DFT results

## Ag5Te2Br (P4/ncc)
DFT (r2SCAN) results
E_form: -0.2 eV per atom

## NaDyPb2 (I4/mmm, no. 139)
DFT (r2SCAN) results
E_form: -0.3 eV per atom

## Y3Ni3C2 (P-4m2, no. 115)
DFT (r2SCAN) results
E_form: -0.4 eV per atom

## In2S3 (Fddd, no. 70)
r2SCAN+rVV10 results
E_form: -0.7 eV per atom
experiment: In2S3 (I41/amd): formation enthalpy = -355.6 kJ/mol (298 K)